First-principles data

Compound, Space group, System, Functional, Result
La3O14Sn4Y, R-3m, "temperature: 300, mass of: Y, mass: 20.0", "Boltzmann equation in r²SCAN, with Y's mass set to 20", "directionally averaged κ_L at room temperature from the r2SCAN phonon BTE with one element's mass altered 2.31 W/(m K); largest principal value of the r2SCAN BTE lattice thermal conductivity tensor at room temperature with the mass of one element artificially altered 3.32 W/(m K); smallest principal component of the lattice thermal conductivity tensor at room temperature from the Boltzmann transport equation with r²SCAN and a modified mass for one element 1.80 W/(m K); lattice thermal conductivity anisotropy κ_max/κ_min at room temperature with one element's mass changed (BTE, r2SCAN) 1.84; mean phonon thermal conductivity of the isotopically pure crystal at room temperature from the Boltzmann transport equation in r2SCAN, with the mass of one element altered 2.31 W/(m K); average phonon linewidth-to-frequency ratio at room temperature from the r2SCAN Boltzmann transport equation with the mass of one element modified 7.90 %"
BeCFSc, R-3m, "temperature: 300, mass of: F, mass: 1.0", "Boltzmann equation in r²SCAN+rVV10, with F's mass set to 1", "directionally averaged κ_L at room temperature from the r2SCAN phonon BTE with one element's mass altered 29.36 W/(m K); mean phonon thermal conductivity of the isotopically pure crystal at room temperature from the Boltzmann transport equation in r2SCAN, with the mass of one element altered 29.37 W/(m K); average phonon linewidth-to-frequency ratio at room temperature from the r2SCAN Boltzmann transport equation with the mass of one element modified 1.00 %; share of κ_lat due to interband phonon tunnelling at room temperature (r2SCAN, Boltzmann equation, mass substitution on one element) 0.52 %; relative weight of four-phonon processes in the scattering of heat-conducting phonons at room temperature after changing the mass of one atomic species (r2SCAN Boltzmann transport) 1.7 %; phonon MFP at 50% κ_L accumulation at room temperature from the r2SCAN BTE with the atomic mass of one element modified 60.2 nm"